Crystal; System; Functional; Remark; hop distance over the barrier [angstrom]; Maximum host-atom displacement between the endpoints of the migration step [angstrom]; Single-hop migration barrier from the shallower site (coarser settings) [eV]; ETS − E(deeper site) for that single hop at coarser settings [eV]
normal-density SiO2 continuous random network generated by bond switching; one CH4 molecule, at one cell's bottleneck, in a ring of 7 Si and 7 O atoms, centred 2.22 Å from the nearest atom of the undisturbed glass, closest contact H to O 2.11 Å; r2SCAN+rVV10; the glass is a bond-switching model; 5.6; 0.1; 1.88; 2.06